First-principles data

monoclinic zirconia, Zr interstitial (Zr_i), charge -1, spin 1/2, about C1 symmetry, nucleus: Zr with 7 O at 2.10 to 2.36 Å and 1 Zr at 2.63 Å, 5.11 Å from the atom with the most spin
functional: HSE06 hybrid DFT
remark: hardly checked against measurements for such a metal; much of the isotropic part may be the PAW potential's error; the isotropic part is numerically unsure by about 3 MHz; the orbital term is left out, and may be large; the isotropic part lacks core polarization
isotropic component of the ⁹¹Zr hyperfine tensor: 26.3 MHz

amorphous InGaZnO4, O atom (bonded to 2 In and 2 Zn; 2.74 Å from the defect) at an O vacancy (charge 0; the missing O was bonded to 1 In and 2 Ga; nearest metals Ga at 1.6 Å, Ga at 1.8 Å, In at 2.3 Å, Zn at 2.9 Å and Zn at 3.0 Å)
functional: r2SCAN meta-GGA
remark: not checked against measurements; a learned potential made the glass; with the core hole its sign may differ
initial-state O 1s core-level binding energy shift relative to the O average in the defect-free film: 0.34 eV
initial-state oxygen 1s core-electron binding energy minus that of the same atom without the defect: 0.25 eV

surface reaction AlBr2Cl_ads → AlBrCl_ads + Br_ads on Al3Sc(111), Al/Sc termination
functional: r2SCAN+rVV10//rev-vdW-DF2
remark: the same calculation in rev-vdW-DF2 missed its lab check
transition-state energy relative to the adsorbed reactant: 0.14 eV
transition-state energy referenced to the vapor-phase reactant: -1.90 eV

gas-phase EI fragmentation InH2Br + e⁻ → [InH2]⁺ + Br + 2e⁻
functional: ωB97M-V//ωB97X-D3(BJ)
remark: not checked against measurements
thermochemical threshold Eth(0 K): 10.28 eV

monoclinic P21/c Hf0.5Zr0.5O2 with 3.12% Si substitution on the cation sublattice and 3.12% uncompensated vacancies on the O sublattice, zero pressure, one Zr16Hf15SiO62 SQS
functional: r2SCAN meta-GGA
remark: not checked against measurements
smallest of the three pseudocubic lattice parameters: 5.143 Å
intermediate pseudocubic lattice constant: 5.194 Å
longest pseudocubic lattice parameter: 5.311 Å

otherwise H-covered Si(110), band of the antisymmetric Si-H stretch of SiH2 bonded to Cl and Ge (one mode per cell) at the reacting site after the step SiH2Cl2(g) → SiH2Cl* + Cl* (at two bonded surface atoms (bare Ge and bare Ge)), 1.3 nm² cell
functional: r2SCAN+rVV10
remark: the product may have lower forms
harmonic frequency: 2246 cm-1
anharmonic wavenumber ν̃_anh (Morse approximation): 2168 cm-1
ω_harm (D in place of H): 1622 cm-1

surface reaction Ti(NH2)F3_ads → Ti(NH2)F2_ads + F_ads on TiN(100), N/Ti termination
functional: harmonic transition-state theory on r2SCAN+rVV10//rev-vdW-DF2
remark: the same calculation in rev-vdW-DF2 missed its lab check on barriers
base-10 logarithm of the forward reaction rate constant in s⁻¹ at 200 °C: -8.3
base-10 logarithm of the forward reaction rate constant in s⁻¹ at 300 °C: -4.5
base-10 logarithm of the forward reaction rate constant in s⁻¹ at 400 °C: -1.8
log10 of the reverse rate constant in s⁻¹ at 300 °C, per site at unit coverages: 5.7

pristine Si–O bond near the a-SiO2/a-InGaZnO4 interface (structural model 2), 0.8 Å into the amorphous SiO2 from interface 2, total charge 0, reaction: Si-O + H2 → Si-H + H-O
functional: r2SCAN meta-GGA
remark: one path at one site in one model; more than one step, with one saddle converged; only H's modes are counted, with one too many at the saddle; not checked against measurements
change in forward barrier height due to zero-point energy, for hydrogen: 0.097 eV
ΔE_ZPE‡ (forward, D): 0.069 eV
zero-point vibrational energy correction to the reverse activation barrier, ordinary hydrogen (¹H): -0.046 eV
zero-point contribution to the barrier of the back reaction with deuterium: -0.033 eV
change in reaction energy due to zero-point energy, for hydrogen: 0.143 eV
zero-point vibrational energy (ZPVE) correction to the energy of reaction, deuterium case: 0.101 eV

wurtzite zinc oxide, Ru interstitial (Ru_i)
functional: HSE06 hybrid DFT
remark: a lower state may be missing; this method missed its lab check on levels
emission FWHM at 300 K for electron capture in charge state +3: 0.59 eV

Ti2AlN (titanium aluminum nitride) [P6_3/mmc], Ru interstitial (Ru_i)
functional: PBEsol on r2SCAN geometries
remark: not checked against measurements
Ru defect formation energy (reference: elemental bulk Ru): 1.75 eV

the reaction CH3CH2CH3* → CH3CH2CH2* + H* on Al/Co-terminated CoAl(110)
functional: RPBE//rev-vdW-DF2
transition-state energy referenced to the vapor-phase reactant: 1.09 eV

reaction Rh(Me-amd)(CO)2(g) → Rh(s) + CH3NCCH2(g) + HCN(g) + 2 CO(g) + 3/2 H2(g), Me-amd: N,N'-dimethylacetamidinate
functional: rev-vdW-DF2
remark: this method missed its lab check, putting depositions too far uphill
ΔE_elec of reaction: 4.66 eV
reaction free energy at 200 °C with each gas at 1 bar: 1.04 eV
reaction free energy at 300 °C with each gas at 1 bar: 0.40 eV
reaction free energy at 400 °C with each gas at 1 bar: -0.23 eV

intermetallic Cu2Al3 [P-3m1], Cu interstitial (Cu_i)
functional: LAK + defect scattering theory
remark: not checked against measurements
orientationally averaged specific residual resistivity (dilute limit): 3.60 μΩ cm per at.%

intermetallic ZrAl [Cmcm], Zr interstitial (Zr_i)
functional: r2SCAN meta-GGA
remark: not checked against measurements; its lowest form is Zr on Al's site plus Al interstitial
activation volume for migration along the a axis: -0.9 Å3
ν0 (Vineyard), a-axis hop: 15 THz
imaginary mode frequency at the transition state (absolute value), hop along a: 1.8 THz

p(2×2) asymmetric-dimer reconstruction of clean Ge(100), C atom (bonded to 3 H and Si; one of 3 alike) of intact adsorbed SiMe3(NMe2), surface coverage 0.78 nm⁻²
functional: r2SCAN+rVV10
bond length d(C-H): 1.09 Å
bond length d(C-Si): 1.86 Å
vertical distance above the highest heavy atom of the adsorbate-free surface: 2.9 Å

silanol-terminated SiO2 (α-cristobalite, (101) face) with 4.9 single ≡Si–OH sites per nm², C atom (in C9H24N3Zr; bonded to 2 H, N and C; one of 3 alike) of the adsorbed product of the step O-H* + Zr(NEtMe)4 → O-Zr(NEtMe)3* + HNEtMe, surface coverage 0.61 nm⁻²
functional: HSE06 ΔSCF on r2SCAN+rVV10 geometries
remark: not checked against measurements; the product may have lower forms
core-level C 1s binding-energy shift (relative to C bonded to 2 H, N and C in gaseous Zr(NEtMe)4): 0.04 eV

hydroxylated α-Al2O3(0001) termination with 15.3 μ-OH/nm², intact adsorbed HfI4, surface coverage 0.73 nm⁻²
functional: r2SCAN on r2SCAN+rVV10 geometries
adsorbate-induced vacuum level shift relative to the adsorbate-free surface: 2.11 eV

the gas-phase dissociative electron attachment e⁻ + GeCl(OH) → Ge(OH)⁻ + Cl
functional: CCSD(T)//ωB97X-D3(BJ)
remark: not checked against measurements
thermochemical threshold Eth(0 K): 3.64 eV

β-Si3N4(0001) slab with 6.0 NH2 and 6.0 NH surface sites per nm², reaction N-SiH2Cl* + NH2 → N-SiHCl* + NH3 (hydrogen abstraction by a radical; following N-H* + SiH2Cl2 → N-SiH2Cl* + HCl; the grafted Si is bonded to one NH of the surface), slab area 1.50 nm² per cell
functional: HSE06-D3(BJ)//r2SCAN+rVV10
remark: not checked against measurements
activation energy Ea measured from the adsorbed state: 0.10 eV
energy of the activated complex with the isolated reactants taken as zero: -0.12 eV
back-reaction barrier from the surface-bound products: 1.01 eV
overall Ea (max. rise from any state to a later state, incl. desorption): 0.23 eV

zirconium silicate [I4_1/amd], Cu interstitial (Cu_i)
functional: HSE06 hybrid DFT
remark: a lower state may be missing; the carriers may be the host's own; this method missed its lab check on levels
ZPL energy for electron capture by the +2 charge state: 4.31 eV
lattice reorganization energy λ (e⁻ capture, initial q = +2): 1.38 eV
mean phonon energy Eph for capture of an electron by the +2 charge state: 69 meV
classical electron capture barrier for charge state +2: 1.56 eV
vertical emission energy for radiative electron capture by the +2 state: 2.93 eV
emission FWHM at 300 K for electron capture in charge state +2: 0.78 eV

the gas-phase reaction InCl2Br → InCl2 + Br
functional: r2SCAN-D4//PBE0-D3(BJ)
remark: not checked against measurements
reaction enthalpy for bond cleavage at 298 K: 305.4 kJ/mol

SiN(CH3)2* on Si-terminated Mo5Si3(110)
functional: RPBE//rev-vdW-DF2
remark: the same calculation in rev-vdW-DF2 missed its lab check
ΔE_form (ref. CH4(g), NH3(g), SiH4(g), H2(g)): 1.59 eV

gaseous OEt, name: ethoxyl radical
functional: ωB97M-V//ωB97X-D3(BJ)
remark: a structure keeps a stray imaginary mode
ΔE for cation relaxation from the neutral equilibrium structure to a rearranged structure: -4.18 eV
energy of the optimised anion relative to the vertically formed anion: -0.16 eV

isolated neutral H–La atom pair, lowest state identified, spin-unrestricted SCF
functional: scalar-relativistic r2SCAN
spin-squared expectation value ⟨S²⟩ at 0.6 Å: 0.47
spin-squared expectation value ⟨S²⟩ at 0.7 Å: 0.19
spin-squared expectation value ⟨S²⟩ at 0.8 Å: 0.00
spin-squared expectation value ⟨S²⟩ at 0.9 Å: 0.00
spin-squared expectation value ⟨S²⟩ at 1 Å: 0.00
spin-squared expectation value ⟨S²⟩ at 1.1 Å: 0.00